{"compound": "Si2Cl6 adsorbed on amorphous InGaZnO4 with 6.9 OH per nm²", "system": "coverage 0.86 per nm², reacted: split into Si2Cl5 (on O) and Cl (on Ga), 1 Si-Cl bond opened", "method": "r2SCAN+rVV10", "remark": "not checked against measurements; one small patch, and a learned potential made the glass; the surface is metastable, as it has a lower form; other products may be lower", "energy of reactive adsorption from the gas phase, negative for exothermic adsorption [eV]": -2.46}